According to LDA, RbNa2Bi in No. 59 (remark: doubtful: it includes the strain energy of another functional's geometry) has a ΔEf of -0.4 eV atom⁻¹.
At the optB88-vdW level, BaMg5Al2 in Immm (remark: doubtful: it includes the strain energy of another functional's geometry) shows a ΔEf of -0.2 eV atom⁻¹.
At the HSE06 level, Ca4Ag4BiSb3 in No. 6 shows a ΔEf of -0.8 eV atom⁻¹.
At the HSE06 level, Mg3Y3IrPt2 in No. 189 (remark: doubtful: it includes the strain energy of another functional's geometry) shows a ΔEf of -0.9 eV atom⁻¹.
According to rev-vdW-DF2, a sheet of ZrSnS3Se in Cm (1 layer) has a ΔEf of -0.9 eV atom⁻¹.
According to r²SCAN, HfZr3Mo2Si4 in Amm2 has a ΔEf of -0.8 eV atom⁻¹.
According to rev-vdW-DF2, AgCu2 in No. 164 (remark: doubtful: it includes the strain energy of another functional's geometry) has a ΔEf of 0.1 eV atom⁻¹.
At the PBEsol level, V4InC2Sb in No. 187 shows a ΔEf of -0.4 eV atom⁻¹.
According to r2SCAN+rVV10, beta-lithium orthotantalate in No. 15 (remark: doubtful: it includes the strain energy of another functional's geometry) has a ΔEf of -2.7 eV atom⁻¹.
According to rev-vdW-DF2, YInSe2S in No. 8 has a ΔEf of -1.3 eV atom⁻¹.
According to r²SCAN, Mn5PtC2 in No. 71 has a ΔEf of -0.1 eV atom⁻¹.
According to PET-OMat-S (machine-learned potential), CoZn8 in No. 189 has a ΔEf of 0.0 eV atom⁻¹.
According to r2SCAN+rVV10, BiSbSeTe2 in Cm (remark: doubtful: it includes the strain energy of another functional's geometry) has a ΔEf of -0.2 eV atom⁻¹.
According to r2SCAN+D3(BJ)-ATM, Mg3ZnGa2P2N8 in No. 1 has a ΔEf of -0.9 eV atom⁻¹.
At the HSE06 level, Ta3MoC4 in Pm-3m (remark: doubtful: it includes the strain energy of another functional's geometry) shows a ΔEf of -0.5 eV atom⁻¹.
According to r2SCAN+SOC, Rb2KAt3 in No. 164 (remark: doubtful: it includes the strain energy of another functional's geometry) has a ΔEf of -1.4 eV atom⁻¹.
At the PET-MAD-S 1.6+D3(BJ) (machine-learned potential) level, In5NP4 in No. 160 shows a ΔEf of -0.2 eV atom⁻¹.
According to PET-MAD-S 1.6 (machine-learned potential), Zn3CdSe4 in No. 38 has a ΔEf of -0.8 eV atom⁻¹.
At the HSE06 level, NiFe in No. 141 (remark: doubtful: it includes the strain energy of another functional's geometry) shows a ΔEf of -0.1 eV atom⁻¹.
According to r2SCAN+SOC, LiMoOsAl in F-43m has a ΔEf of -0.3 eV atom⁻¹.
At the PET-OMat-S (machine-learned potential) level, a free-standing 2D crystal of Bi2In2Sb2Te9 in No. 12 (layer number N = 1) (remark: doubtful: it includes the strain energy of another functional's geometry) shows a ΔEf of -0.2 eV atom⁻¹.
At the LAK level, yttrium scandate in No. 31 (remark: doubtful: it includes the strain energy of another functional's geometry) shows a ΔEf of -3.7 eV atom⁻¹.
At the PBEsol level, Cu5NiSb2 in I4/mmm shows a ΔEf of 0.0 eV atom⁻¹.
At the r²SCAN level, Ba4Ca4ZnCd3 in Cm shows a ΔEf of -0.2 eV atom⁻¹.
At the PET-OMAD-S (machine-learned potential) level, Ag2HgSnS2Se2 in No. 1 shows a ΔEf of -0.2 eV atom⁻¹.
At the MACE-MPA-0 (machine-learned potential) level, Al4PAs2Sb in I-42m shows a ΔEf of -0.4 eV atom⁻¹.
At the MACE-MPA-0 (machine-learned potential) level, Ru9Ir in No. 187 shows a ΔEf of 0.0 eV atom⁻¹.
At the MACE-MPA-0 (machine-learned potential) level, Nb3Mo13 in No. 221 shows a ΔEf of -0.1 eV atom⁻¹.
According to MACE-MPA-0 (machine-learned potential), W3Au in No. 225 has a ΔEf of 0.5 eV atom⁻¹.
According to rMS-RPBEl, TiVGe in No. 62 (remark: doubtful: it includes the strain energy of another functional's geometry) has a ΔEf of -0.6 eV atom⁻¹.
According to SevenNet-l3i5 (machine-learned potential), HfZr2TiS2O6 in No. 5 has a ΔEf of -2.6 eV atom⁻¹.
At the r²SCAN level, Mg2SnGeO6 in No. 12 shows a ΔEf of -2.2 eV atom⁻¹.